compound & symmetry & method & result \\
\hline
AgZr7O16 & P1 & r2SCAN meta-GGA & calculated density 6.09 g cm⁻³; decomposition energy (negative if stable) 96 meV per atom; crystal binding energy relative to isolated atoms 6.87 eV atom⁻¹ \\
Mo$_{15}$NbCa$_{8}$O$_{32}$ & C2/m & r2SCAN+U & calculated density 5.13 g cm⁻³; decomposition energy (negative if stable) 76 meV per atom \\
Hf$_{3}$NaN$_{4}$ & P6$_{3}$/mmc & DFT (PBEsol) & calculated density 10.46 g cm⁻³; decomposition energy (negative if stable) 25 meV per atom; DOS(E$_{F}$) 0.16 per eV per atom \\
MoRu2 & C2/m & r2SCAN meta-GGA & calculated density 11.62 g cm⁻³; decomposition energy (negative if stable) 53 meV per atom; crystal binding energy relative to isolated atoms 6.07 eV atom⁻¹; DOS(E$_{F}$) 0.75 per eV per atom \\